DFT (PBEsol) gives a sheet of As4Se5S (remark: doubtful: it includes the strain energy of another functional's geometry) an E_mix (reference: As2S3 and As2Se3 sheets of the same type) of 7.657 meV per atom. DFT (r2SCAN) gives a sheet of As2SeS2 (remark: doubtful: it includes the strain energy of another functional's geometry) an E_mix (reference: As2S3 and As2Se3 sheets of the same type) of 5.065 meV per atom.